the gas-phase dissociative electron attachment e⁻ + InHEt → InH⁻ + C2H5 was studied in CCSD(T)//ωB97X-D3(BJ) (remark: not checked against measurements), where its 0 K thermochemical threshold energy equals 0.58 eV.
the gas-phase ion-pair formation e⁻ + FeBr(CO) → FeBr⁻ + CO⁺ + e⁻ was studied in PBE0-D3(BJ)//ωB97X-D3(BJ) (remark: not checked against measurements), where its 0 K thermochemical threshold energy equals 14.13 eV.
the reaction BCl2(NH2)(g) + e⁻ → BCl2(g) + NH2⁻(g) was studied in B2GP-PLYP-D3(BJ)//ωB97X-D3(BJ) (remark: not checked against measurements), where its 0 K thermochemical threshold energy equals 5.08 eV.
the gas-phase ion-pair formation e⁻ + AlFBr2 → AlBr2⁺ + F⁻ + e⁻ was studied in ωB97M-V//ωB97X-D3(BJ) (remark: not checked against measurements), where its 0 K thermochemical threshold energy equals 10.69 eV.
the gas-phase dissociative electron attachment e⁻ + Mg(thd) → Mg + thd⁻ (thd: 2,2,6,6-tetramethyl-3,5-heptanedionato) was studied in PBE0-D3(BJ)//ωB97X-D3(BJ) (remark: not checked against measurements), where its 0 K thermochemical threshold energy equals 0.66 eV.
the gas-phase electron-impact dissociative ionization Ir(SiH3)(CO)2 + e⁻ → Ir(SiH3)(CO)⁺ (rearranged) + CO + 2e⁻ was studied in B2GP-PLYP-D3(BJ)//ωB97X-D3(BJ) (remark: not checked against measurements), where its 0 K thermochemical threshold energy equals 9.92 eV.
Within CCSD(T)//ωB97X-D3(BJ), the dissociation of an isolated RhH2Cl molecule into RhHCl and H⁻ upon capture of a free electron (remark: not checked against measurements; a species has a lower, rearranged form) is found to have a 0 K thermochemical threshold energy of 2.09 eV.
the gas-phase dissociative electron attachment e⁻ + GeCl3(NHtBu) → GeCl3⁻ + NHtBu was studied in B2GP-PLYP-D3(BJ)//ωB97X-D3(BJ) (remark: not checked against measurements), where its 0 K thermochemical threshold energy equals -0.35 eV.